Calculated properties

Crystal & Space group & Theory & Bulk over shear modulus & Longitudinal sound speed [km/s] & Transverse sound speed [km/s] & Mean sound speed [km/s] & Debye temperature [K] & Minimum lattice thermal conductivity [W/(m K)] \\
\hline
BeHg$_4$Se$_5$ & No. 82 & r2SCAN+rVV10 & 3.26 & 3.24 & 1.51 & 1.70 & 171 & 0.40 \\